Computed values

HSE06 predicts that Cl on O's site next to Hf on Zr's site in monoclinic ZrO2 (space group P21/c) (charge 0, spin 1/2, on the O site with 3 Zr at a mean 2.09 Å, about C1 symmetry, nucleus: Zr with 6 O at 2.10 to 2.27 Å and 1 Cl at 2.44 Å, with the most spin) (remark: hardly checked against measurements for such a metal; much of the isotropic part may be the PAW potential's error; the isotropic part is numerically unsure by about 3 MHz; the orbital term is left out, and may be large; the isotropic part lacks core polarization) has an isotropic ⁹¹Zr hyperfine coupling a of 61.4 MHz.